First-principles data

formula & symmetry & system & method & remark & electron affinity χ [eV] \\
\hline
Tl$_2$TiO$_3$(100) slab & Pnma & 18.9 Å thick & HSE06 hybrid DFT & - & 2.38 \\
Cs2ThI6(10-10) surface & P-3m1, no. 164 & 14.5 Å film & DFT (PBEsol) & - & 2.46 \\
NaAuO2 & Cmcm & (100) surface, 7.2 Å film & r2SCAN meta-GGA & - & 3.62 \\
Al3BNP3 & Cm & (010) surface, 8.7 Å film & r2SCAN+D4 & - & 4.32 \\
CoGeTe & Pbca & (001) surface, 16.5 Å film & r2SCAN meta-GGA & - & 4.74 \\
K$_2$LiScCl$_6$(100) slab & I4/m & 10.3 Å thick & HISS & - & 2.75 \\
Na2ThAg2Se4 & C2/m & (001) surface, 6.9 Å film & vdW-DF2 & - & 2.95 \\
Rb$_2$O & - & thin film exposing the (10$\bar{1}$0) face, around 14 Å in thickness & r2SCAN meta-GGA & - & 1.24 \\
Hf$_2$CN$_4$(10$\bar{1}$1) slab & P$\bar{3}$m1 & 11.3 Å thick & HISS+SOC & - & 2.30 \\
Hg$_2$SeTe(100) slab & P$\bar{4}$m2 & 6.7 Å thick & HISS+SOC & - & 4.17 \\
β-NaN$_3$(11$\bar{2}$0) slab & - & 10.9 Å thick & HSE03 & - & 1.07 \\
MgC2 & P42/mnm & (100) surface, 7.8 Å film & r2SCAN+rVV10 & - & 3.86 \\
YAlN$_2$(010) slab & Pna2$_1$ & 10.5 Å thick & HISS+SOC & - & 1.36 \\
LiAuH$_2$(11$\bar{2}$0) slab & R$\bar{3}$m & 11.0 Å thick & DFT-LDA & - & 4.25 \\
BaScAuS$_3$(110) slab & Cmcm & 7.6 Å thick & DFT (PBEsol) & - & 3.37 \\
NaBTiO$_4$(100) slab & I$\bar{4}$ & 7.4 Å thick & r2SCAN+D3(BJ)-ATM & - & 4.11 \\
CsBiSTe(11$\bar{2}$0) slab & R3m & 10.9 Å thick & r2SCAN meta-GGA & - & 2.56 \\
ScNbN2 & P63/mmc & (11-20) surface, 7.6 Å film & HISS & doubtful: the k-points may have missed a band edge, or a crossing of bands & 3.13 \\
Zn6Se5Te & P31m & (10-10) surface, 18.1 Å film & HSE06 hybrid DFT & - & 3.56 \\
HgZn$_3$Se$_4$(11$\bar{2}$0) slab & P3m1 & 4.1 Å thick & HISS & - & 3.27 \\
BaZnGe(11$\bar{2}$0) slab & P6$_3$/mmc & 8.8 Å thick & r2SCAN meta-GGA & - & 2.75 \\
CsK$_2$At$_3$(10$\bar{1}$0) slab & P$\bar{3}$m1 & 9.0 Å thick & DFT (PBEsol) & - & 2.17 \\
Mo$_4$Se$_7$S & R3m & 2D sheet, 2 layers thick & DFT-LDA & doubtful & 3.93 \\
K2NiF6 & Fm-3m & (110) surface, 11.4 Å film & r2SCAN meta-GGA & - & 6.34 \\
α-LiMgN(110) slab & F$\bar{4}$3m & 8.8 Å thick & WC & - & 2.58 \\
AmI$_2$(001) slab & P2$_1$/c & 7.6 Å thick & HSE06 hybrid DFT & - & 3.69 \\
TeAsI & P21/m & sheet, 1 layer & HISS+SOC & - & 4.31 \\
Rb$_2$HgGeSe$_4$ & - & thin film exposing the (001) face, film thickness ~14 Å, plane indexed on the ordered lattice, Te replacing the outermost Se atoms & HSEsol & doubtful: the cells may differ in a second way, such as a distortion that only some of them made, so their differences needn't come from the stated change & 3.51 \\
SnGe$_2$SeTe$_2$(010) slab & Cm & 4.2 Å thick & LAK & - & 3.81 \\
ZrGeO$_4$(110) slab & I4$_1$/amd & 7.1 Å thick & AM05 & - & 3.92 \\
TiMo2SiC4 & P3m1 & (11-20) surface, 8.3 Å film & EV93 & - & 3.58 \\
Zr$_2$PdSe$_6$(100) slab & C2/m & 9.9 Å thick & HSE06 hybrid DFT & doubtful: this k-mesh is coarse for a metal & 4.96 \\